First-principles data

A C atom (bonded to H and 2 C) of intact adsorbed acetylacetone (enol) on bare amorphous Al2O3 (coverage 0.90 per nm²) was studied in HSE06 ΔSCF on r2SCAN+rVV10 geometries (remark: not checked against measurements; one small patch, and a learned potential made the glass; at best metastable, as a reacted form is lower), where its C 1s binding energy shift relative to C bonded to H and 2 C in gas-phase acetylacetone equals -0.36 eV.